Simulation summary

Within rev-vdW-DF2, the reaction Ir(CH2CHCCH2)(Cp)* → Ir(Cp)* + CH2CHCCH2* on Ir(211) (remark: this method missed its lab check) is found to have an activation barrier from the adsorbed reactant of 0.41 eV.
Within r2SCAN on r2SCAN+rVV10 geometries, a surface O atom (bonded to H and 2 Hf; donating an H bond to F; 0.1 Å above the adsorbate-free surface's top heavy atom) beside reacted HF (split into F (on Hf) and H (on O)) on bare, unpassivated (-111) surface of the monoclinic polymorph of HfO2 (coverage 0.76 per nm²) (remark: other products may be lower) is found to have a Bader charge of O (ground state) of -1.32 e and a Bader charge of O (with the core hole, counting its charge) of -0.86 e.